{"compound": "BaZrO₃ (perovskite, 8 f.u.) with Ga-for-Zr substitution (×2) and O vacancy (×1)", "system": "lowest arrangement found, stress-free, space group Amm2", "method": "r2SCAN+rVV10", "remark": "not checked against measurements; its symmetry isn't settled", "largest displacement of O from its ideal site [Å]": 0.13}